Simulation summary

ordered Hg$_{0.2}$Zn$_{0.8}$S$_{0.2}$Te$_{0.5}$Se$_{0.3}$ [C2]
functional: CAM-B3LYP
remark: doubtful: it includes the strain energy of another functional's geometry
mixing enthalpy with respect to I-4m2 HgZn$_{4}$SSe$_{4}$ and I-4m2 HgZn$_{4}$STe$_{4}$: 10.36 meV/atom

ordered Hg$_{0.2}$Zn$_{0.8}$S$_{0.2}$Te$_{0.7}$Se$_{0.1}$ [C2]
functional: HSE06 hybrid DFT
remark: doubtful: it includes the strain energy of another functional's geometry
mixing enthalpy with respect to I-4m2 HgZn$_{4}$SSe$_{4}$ and I-4m2 HgZn$_{4}$STe$_{4}$: 8.333 meV/atom